| formula | system | method | remark | log10(R_Mo(110)/R_Si3N4) for uptake at 250 °C | log10(R_Mo(110)/R_Si3N4) for uptake at 400 °C | log10(R_Mo(110)/R_Si3N4) for uptake at 550 °C |
|---|---|---|---|---|---|---|
| bare Mo(110) versus amorphous Si3N4 with 4.3 NH2 and 4.3 NH per nm² | initial uptake of MoO2Br2 after the inhibitor bis(dimethylamino)dimethylsilane (100 Pa; a layer with a one-molecule gap in each cell wherever it stays), precursor at 10 Pa | transition-state theory on r2SCAN+rVV10 (no better than guessing on published processes) | this method missed its lab check on sticking probabilities; first steps on ideal surfaces, not a film's selectivity; one patch of a glass that a learned potential made; the slab has a lower form; this approach missed its lab check on selectivity; uptake on Mo(110) is rough | 0.0 | 0.0 | 0.2 |